DFT results

cassiterite (SnO₂), Ca at an interstitial site, at the global minimum of its migration energy profile / DFT-PBEsol (remark: not checked against measurements) / lowest principal value of the elastic dipole tensor for q = +2, EF = E_VBM (positive = expansive): 10.3 eV / intermediate principal value of the force dipole tensor (elastic dipole, positive for dilation of the crystal) in the +2 charge state, EF at the valence band top: 16.6 eV / largest principal value of the elastic dipole tensor in charge state +2 with the Fermi level at the VBM (positive for lattice expansion): 24.1 eV
2H-AlN, Sc–H complex (Sc_Al–Hᵢ), most stable configuration of each charge state / hybrid DFT (HSE06) (remark: not checked against measurements) / lowest principal value of the elastic dipole tensor for q = +1, EF = E_VBM (positive = expansive): 9.0 eV / intermediate principal value of the force dipole tensor (elastic dipole, positive for dilation of the crystal) in the +1 charge state, EF at the valence band top: 10.4 eV / largest principal value of the elastic dipole tensor in charge state +1 with the Fermi level at the VBM (positive for lattice expansion): 14.8 eV
4H-SiC, Cl–vacancy complex (Cl_C–V_Si), most stable configuration of each charge state / DFT (r2SCAN) (remark: not checked against measurements) / lowest principal value of the elastic dipole tensor for q = -1, EF = E_VBM (positive = expansive): 4.3 eV / intermediate principal value of the force dipole tensor (elastic dipole, positive for dilation of the crystal) in the -1 charge state, EF at the valence band top: 13.2 eV / largest principal value of the elastic dipole tensor in charge state -1 with the Fermi level at the VBM (positive for lattice expansion): 16.3 eV
diamond-cubic Ge (Fd-3m), C on Ge's site next to a vacancy of Ge, in its lowest form at each charge / hybrid DFT (HSE06) (remark: the spin is unsure) / minimum principal component of the elastic dipole tensor for q = 0 (positive = expansive): -26.1 eV / P2 (q = 0), elastic dipole tensor eigenvalue with P1 ≤ P2 ≤ P3 (positive for expansion): -15.2 eV / largest eigenvalue of the defect force-dipole tensor at charge 0 (positive when the defect expands the lattice): -1.4 eV
hafnon (HfSiO₄), N–Ti complex (N_O–Ti_Hf), most stable configuration of each charge state / hybrid DFT (HSE06) (remark: not checked against measurements) / lowest principal value of the elastic dipole tensor for q = +1, EF = E_VBM (positive = expansive): -9.1 eV / intermediate principal value of the force dipole tensor (elastic dipole, positive for dilation of the crystal) in the +1 charge state, EF at the valence band top: -3.8 eV / largest principal value of the elastic dipole tensor in charge state +1 with the Fermi level at the VBM (positive for lattice expansion): 1.1 eV
wurtzite GaN, B–Ca complex (B_Ga–Ca_Ga), most stable configuration of each charge state / DFT (r2SCAN) (remark: not checked against measurements) / lowest principal value of the elastic dipole tensor for q = -1, EF = E_VBM (positive = expansive): -2.7 eV / intermediate principal value of the force dipole tensor (elastic dipole, positive for dilation of the crystal) in the -1 charge state, EF at the valence band top: -2.1 eV / largest principal value of the elastic dipole tensor in charge state -1 with the Fermi level at the VBM (positive for lattice expansion): 12.4 eV
monoclinic HfO₂, Lu–W complex (Lu_Hf–W_Hf), most stable configuration of each charge state / DFT (r2SCAN) (remark: not checked against measurements) / lowest principal value of the elastic dipole tensor for q = +1, EF = E_VBM (positive = expansive): -3.3 eV / intermediate principal value of the force dipole tensor (elastic dipole, positive for dilation of the crystal) in the +1 charge state, EF at the valence band top: -1.1 eV / largest principal value of the elastic dipole tensor in charge state +1 with the Fermi level at the VBM (positive for lattice expansion): 1.5 eV
wurtzite ZnO, vanadium replacing Zn, most stable configuration of each charge state / hybrid DFT (HSE06) (remark: not checked against measurements) / lowest principal value of the elastic dipole tensor for q = +1, EF = E_VBM (positive = expansive): 1.1 eV / intermediate principal value of the force dipole tensor (elastic dipole, positive for dilation of the crystal) in the +1 charge state, EF at the valence band top: 3.0 eV / largest principal value of the elastic dipole tensor in charge state +1 with the Fermi level at the VBM (positive for lattice expansion): 3.0 eV
zinc-blende GaAs (F-43m), Cu on Ga's site next to Sn on Ga's site, in its lowest form at each charge / hybrid DFT (HSE06) / lowest principal value of the elastic dipole tensor for q = -1, EF = E_VBM (positive = expansive): 2.6 eV / intermediate principal value of the force dipole tensor (elastic dipole, positive for dilation of the crystal) in the -1 charge state, EF at the valence band top: 2.7 eV / largest principal value of the elastic dipole tensor in charge state -1 with the Fermi level at the VBM (positive for lattice expansion): 3.0 eV
zinc-blende InP (F-43m), C on P's site next to P on In's site, in its lowest form at each charge / DFT (r2SCAN) / lowest principal value of the elastic dipole tensor for q = +1, EF = E_VBM (positive = expansive): -19.3 eV / intermediate principal value of the force dipole tensor (elastic dipole, positive for dilation of the crystal) in the +1 charge state, EF at the valence band top: -16.6 eV / largest principal value of the elastic dipole tensor in charge state +1 with the Fermi level at the VBM (positive for lattice expansion): -16.6 eV
bixbyite Y₂O₃, Si–Zr complex (Si_Y–Zr_Y), most stable configuration of each charge state / hybrid DFT (HSE06) (remark: not checked against measurements) / minimum principal component of the elastic dipole tensor for q = 0 (positive = expansive): -16.4 eV / P2 (q = 0), elastic dipole tensor eigenvalue with P1 ≤ P2 ≤ P3 (positive for expansion): -10.7 eV / largest eigenvalue of the defect force-dipole tensor at charge 0 (positive when the defect expands the lattice): 1.9 eV
rhombohedral LaAlO3 (R-3c), F on O's site next to Sr on La's site, in its lowest form at each charge / hybrid DFT (HSE06) (remark: rough, as the host's stress is far from linear; depends on the cell's size; not checked against measurements) / minimum principal component of the elastic dipole tensor for q = 0 (positive = expansive): -7.8 eV / P2 (q = 0), elastic dipole tensor eigenvalue with P1 ≤ P2 ≤ P3 (positive for expansion): -5.0 eV / largest eigenvalue of the defect force-dipole tensor at charge 0 (positive when the defect expands the lattice): 16.6 eV
diamond cubic Si (Fd3̄m, cubic), Au–C complex (Au_Si–C_Si), most stable configuration of each charge state / DD-r2SCAN (remark: the spin is unsure) / lowest principal value of the elastic dipole tensor for q = -1, EF = E_VBM (positive = expansive): -17.1 eV / intermediate principal value of the force dipole tensor (elastic dipole, positive for dilation of the crystal) in the -1 charge state, EF at the valence band top: -17.1 eV / largest principal value of the elastic dipole tensor in charge state -1 with the Fermi level at the VBM (positive for lattice expansion): -5.4 eV
alpha-Al₂O₃, La–Zr complex (La_Al–Zr_Al), most stable configuration of each charge state / DD-r2SCAN (remark: the supercell may bias an open shell's anisotropy; not checked against measurements) / lowest principal value of the elastic dipole tensor for q = -1, EF = E_VBM (positive = expansive): 40.6 eV / intermediate principal value of the force dipole tensor (elastic dipole, positive for dilation of the crystal) in the -1 charge state, EF at the valence band top: 62.8 eV / largest principal value of the elastic dipole tensor in charge state -1 with the Fermi level at the VBM (positive for lattice expansion): 73.6 eV
c-boron nitride, substitutional Zn on the B site complexed with a B vacancy, ground-state configuration along the migration path / DFT-PBEsol (remark: the pair may not be bound; not checked against measurements) / lowest principal value of the elastic dipole tensor for q = -4, EF = E_VBM (positive = expansive): 33.1 eV / intermediate principal value of the force dipole tensor (elastic dipole, positive for dilation of the crystal) in the -4 charge state, EF at the valence band top: 33.5 eV / largest principal value of the elastic dipole tensor in charge state -4 with the Fermi level at the VBM (positive for lattice expansion): 34.3 eV
hexagonal La₂O₃ (P3̄m1, trigonal), Ge–Zr complex (Ge_La–Zr_La), most stable configuration of each charge state / hybrid DFT (HSE06) (remark: not checked against measurements) / lowest principal value of the elastic dipole tensor for q = +2, EF = E_VBM (positive = expansive): -17.3 eV / intermediate principal value of the force dipole tensor (elastic dipole, positive for dilation of the crystal) in the +2 charge state, EF at the valence band top: -13.8 eV / largest principal value of the elastic dipole tensor in charge state +2 with the Fermi level at the VBM (positive for lattice expansion): 4.9 eV
wurtzite BeO (P63mc), interstitial Hf, in the lowest form on its migration path / DFT-PBEsol (remark: a rival form or path lies close; not checked against measurements) / lowest principal value of the elastic dipole tensor for q = +2, EF = E_VBM (positive = expansive): 27.9 eV / intermediate principal value of the force dipole tensor (elastic dipole, positive for dilation of the crystal) in the +2 charge state, EF at the valence band top: 30.0 eV / largest principal value of the elastic dipole tensor in charge state +2 with the Fermi level at the VBM (positive for lattice expansion): 42.1 eV
HfZrO4 (Pc), Ga on Hf's site next to N on O's site, an ordered alloy, in its lowest form at each charge / DFT (r2SCAN) (remark: the supercell may bias an open shell's anisotropy; not checked against measurements) / lowest principal value of the elastic dipole tensor for q = +1, EF = E_VBM (positive = expansive): 1.1 eV / intermediate principal value of the force dipole tensor (elastic dipole, positive for dilation of the crystal) in the +1 charge state, EF at the valence band top: 5.1 eV / largest principal value of the elastic dipole tensor in charge state +1 with the Fermi level at the VBM (positive for lattice expansion): 7.7 eV
tetragonal ZrSiO₄ (I4₁/amd, tetragonal), Br at an interstitial site, at the global minimum of its migration energy profile / DFT (r2SCAN) (remark: a rival form or path lies close; not checked against measurements) / lowest principal value of the elastic dipole tensor for q = +1, EF = E_VBM (positive = expansive): 9.3 eV / intermediate principal value of the force dipole tensor (elastic dipole, positive for dilation of the crystal) in the +1 charge state, EF at the valence band top: 25.2 eV / largest principal value of the elastic dipole tensor in charge state +1 with the Fermi level at the VBM (positive for lattice expansion): 27.2 eV
α-quartz SiO₂ (P3₂21, trigonal), S–vacancy complex (S_O–V_Si), most stable configuration of each charge state / DD-r2SCAN (remark: depends on the cell's size; not checked against measurements) / minimum principal component of the elastic dipole tensor for q = 0 (positive = expansive): -20.8 eV / P2 (q = 0), elastic dipole tensor eigenvalue with P1 ≤ P2 ≤ P3 (positive for expansion): 2.6 eV / largest eigenvalue of the defect force-dipole tensor at charge 0 (positive when the defect expands the lattice): 4.9 eV
periclase (MgO), Na–Ti complex (Na_Mg–Ti_Mg), most stable configuration of each charge state / hybrid DFT (HSE06) (remark: the supercell may bias an open shell's anisotropy; not checked against measurements) / lowest principal value of the elastic dipole tensor for q = -1, EF = E_VBM (positive = expansive): 8.5 eV / intermediate principal value of the force dipole tensor (elastic dipole, positive for dilation of the crystal) in the -1 charge state, EF at the valence band top: 8.9 eV / largest principal value of the elastic dipole tensor in charge state -1 with the Fermi level at the VBM (positive for lattice expansion): 11.0 eV
zinc-blende ZnSe (F-43m), vacancy of Se next to interstitial H, in its lowest form at each charge / DFT (r2SCAN) (remark: not checked against measurements) / lowest principal value of the elastic dipole tensor for q = -1, EF = E_VBM (positive = expansive): -10.1 eV / intermediate principal value of the force dipole tensor (elastic dipole, positive for dilation of the crystal) in the -1 charge state, EF at the valence band top: -9.7 eV / largest principal value of the elastic dipole tensor in charge state -1 with the Fermi level at the VBM (positive for lattice expansion): -2.8 eV
β-Ga₂O₃, Fe–Si complex (Fe_Ga–Si_Ga), most stable configuration of each charge state / DFT (r2SCAN) (remark: the supercell may bias an open shell's anisotropy; not checked against measurements) / lowest principal value of the elastic dipole tensor for q = +1, EF = E_VBM (positive = expansive): -4.7 eV / intermediate principal value of the force dipole tensor (elastic dipole, positive for dilation of the crystal) in the +1 charge state, EF at the valence band top: -3.4 eV / largest principal value of the elastic dipole tensor in charge state +1 with the Fermi level at the VBM (positive for lattice expansion): -1.9 eV
monoclinic ZrO₂ (P2₁/c, monoclinic), Sc–Ta complex (Sc_Zr–Ta_Zr), most stable configuration of each charge state / hybrid DFT (HSE06) (remark: not checked against measurements) / minimum principal component of the elastic dipole tensor for q = 0 (positive = expansive): -7.8 eV / P2 (q = 0), elastic dipole tensor eigenvalue with P1 ≤ P2 ≤ P3 (positive for expansion): -5.6 eV / largest eigenvalue of the defect force-dipole tensor at charge 0 (positive when the defect expands the lattice): -4.5 eV